DFT results

| Formula | Symmetry | Method | Remark | Formation energy [eV atom⁻¹] |
|---|---|---|---|---|
| AgSnSb | F-43m | HSE06 hybrid DFT | - | 0.1 |
| MgPbHg2S4 | Cm | DFT (PBEsol) | - | -0.5 |
| TiCr2SiC4 | P3m1 | HSE06 hybrid DFT | - | 0.4 |
| ZrCdNAs | R-3m | TM | doubtful: it includes the strain energy of another functional's geometry | -0.7 |
| Zn4Al | Cmmm | r2SCAN+D4+SOC | - | 0.1 |
| YAuF6 | R-3 | HSE06 hybrid DFT | - | -2.4 |
| Cd3ZnSeTe3 | R3m | SevenNet-0 (machine-learned potential) | - | -0.5 |
| Zr3Ir2In3 | P-62m | SevenNet-l3i5 (machine-learned potential) | - | -0.6 |
| LaYGaSi | F-43m | PET-OMAD-S (machine-learned potential) | - | -0.6 |
| RbIr2As2 | I4/mmm | MS2 | doubtful: it includes the strain energy of another functional's geometry | -0.4 |
| PbSiO4 | P2/c | DFT (PBEsol) | - | -1.8 |
| Sr2GeTe5 | Cm | optB88-vdW | doubtful: it includes the strain energy of another functional's geometry | -0.8 |